DFT results

Q: What does RPBE-D3//r2SCAN+rVV10 give for HBr adsorbed on AlN(0001), with OH on three in four of the top Al atoms and H2O on the rest (coverage 1.00 per nm², reacted: split into Br (unbound) and H (on O), 1 Br-H bond opened) (remark: not checked against measurements; the slab has an unscreened polarization field; the surface is metastable, as it has a lower form; other products may be lower)?
A: The reactive adsorption energy from the gas (negative if exothermic) is -0.87 eV.

Task: estimate the LAK ΔSCF on r2SCAN geometries result for the metal atom (of those within 4 Å) whose 1s level changes most at an O vacancy (charge +2) in amorphous oxide of In and Zn in the atomic ratio 1:3 (remark: not checked against measurements; a learned potential made the glass; some sites include a lasting rearrangement of the glass).
Answer: scatter (1σ) of the core-level Zn 2p binding-energy shift (over 31 sites where that is Zn) 0.26 eV

Task: estimate the HSE06 on r2SCAN geometries result for an O atom (bonded to 2 In and 2 Zn; 2.88 Å from the defect) at an O vacancy (charge 0; the missing O was bonded to 3 In and 1 Zn; nearest metals In at 2.2 Å, In at 2.3 Å, Zn at 2.4 Å, Zn at 3.2 Å and Zn at 3.2 Å) in amorphous oxide with a metal composition of In:Ga:Zn = 2:1:3 (remark: such values missed their lab check; a learned potential made the glass; it may ionize in a larger cell; includes a lasting rearrangement of the glass).
Answer: quadrupole coupling C_Q of ¹⁷O 3.88 MHz

Task: estimate the DFT-LDA result for Y/W co-substituted Pca2₁ HfO2 (Y on 12.5% of cation sites, W on 6.25% of cation sites) (all stresses relaxed to zero, one SQS model Hf26Y4W2O64, homogeneous (not domain-wall) switching with polar and spacer layers swapped) (remark: not checked against measurements).
Answer: energy of the reversed state relative to the start, with the dopants left in place 4.7 meV per formula unit and spontaneous polarization (half the charge switched along c) 53.6 μC/cm²

Task: estimate the HSE06 hybrid DFT result for a vacancy on the Si sublattice near the nitrided SiO2/4H-SiC interface on the polar faces (6.4 Å into the 4H-SiC from interface 2, the C face, (000-1), of 4H-SiC against nitrided SiO2, at a site bonded to 4 C) (remark: one site in one model; the defect moves or rebonds away from this site).
Answer: net spin moment (charge state +2) 0.00 μB and shortest distance across the vacancy, C-C (charge state +2) 1.51 Å

Task: estimate the TASK result for an As-vacancy defect close to the Al2O3-on-InAs(001) interface (InAs termination: In) (8.2 Å into the InAs from interface 2, the lower cation-terminated (001) face of InAs against Al2O3, at a site bonded to 4 In) (remark: one site in one model; one charge is only metastable; a charge may be bound only by the small cell; the same calculation in HSE06 missed its lab check).
Answer: transition level above valence band of InAs (-1/-2) 1.38 eV

Task: estimate the optB88-vdW//rev-vdW-DF2 result for the reaction Hf(CH3O)(MeCp)2(CH2)* → Hf(CH3O)(MeCp)2* + CH2* on Hf/N-terminated HfN(100) (remark: this method puts whole depositions too far uphill).
Answer: reaction energy (each species adsorbed separately) 0.51 eV

Task: estimate the r2SCAN meta-GGA result for the 15 O atoms (those within 4 Å of the defect) at an O vacancy holding one H (charge -1; as H on metal; the missing O was bonded to 2 In and 1 Ga; nearest metals In at 2.0 Å, In at 2.1 Å, Ga at 2.1 Å, Zn at 2.7 Å and Zn at 3.2 Å) in amorphous In-Ga-Zn oxide (In:Ga:Zn = 2:1:1) (remark: not checked against measurements; a learned potential made the glass; it may ionize in a larger cell; metals trap two of the electrons, and in HSE06 such forms are almost never as stable as charge +1; without the cell's charged background, about 0.2 eV higher per unit of positive charge).
Answer: mean initial-state O 1s binding-energy shift (relative to the same atoms without the defect) -0.06 eV

Q: What does HSE06 hybrid DFT give for the complex formed by a Ga substitutional on Mg and a B substitutional on Mg in rock-salt MgO (charge +1, spin 1/2, about Cs symmetry, nucleus: B with 3 O at 1.53 Å and 3 Mg at 2.53 Å, part of the defect and with the most spin) (remark: this charge is never the stable one; in a test radical the isotropic part was over 25% off the all-electron value)?
A: The principal ¹¹B hyperfine value (smallest in size) is 608 MHz, the principal ¹¹B hyperfine value (middle in size) is 608 MHz, the principal ¹¹B hyperfine value (largest in size) is 722 MHz and the core-polarization part of the isotropic ¹¹B hyperfine coupling is -35.4 MHz.

Task: estimate the rev-vdW-DF2 result for atomic nitrogen on the stepped (211) surface of rhodium (N coverage 9.9 atoms/nm² (7 per cell), most weakly bound adatom at its most stable site, the rest staying adsorbed) (remark: metastable, as a structure with two adatoms bonded lies lower).
Answer: vibrational frequency of N in the fixed host (lowest of three modes) 458 cm⁻¹, vibrational frequency of N in the fixed host (middle of three modes) 522 cm⁻¹ and vibrational frequency of N in the fixed host (highest of three modes) 654 cm⁻¹

Task: estimate the HISS result for O at an interstitial site in amorphous In-Ga-Zn oxide (In:Ga:Zn = 1:1:2 at. ratio) (remark: a learned potential made the glass; not checked against measurements; it may sooner change its charge at most sites; a lower hop is often missed).
Answer: standard deviation over sites of the lowest single-hop barrier (charge 0, the O-O bond passes to another pair of O) 0.25 eV

Q: What does harmonic transition-state theory on r2SCAN+rVV10//rev-vdW-DF2 give for the SiHI2–H bond-breaking step SiH2I2* → SiHI2* + H* on Si-terminated TaSi2(10-12) with 7.9 CH3O nm⁻² preadsorbed (A = 1.53 nm²) (remark: the same calculation in rev-vdW-DF2 missed its lab check on clean surfaces' barriers; the surface itself rearranges; the layer rearranges into a lower form than its reference; an adsorbed state may be short-lived; it may split as it lands; the layer has a lower arrangement that the search missed; counts from the reactant's rearranged layer; the top may be too high, as its layer is in a higher form than the reactant's; the search may have missed a lower arrangement of the layer; may include a further rebuilding of the surface)?
A: The log10 of the forward rate constant in s⁻¹ (200 °C) is -3.4, the log10 of the forward rate constant in s⁻¹ (300 °C) is -0.6 and the log10 of the forward rate constant in s⁻¹ (400 °C) is 1.4.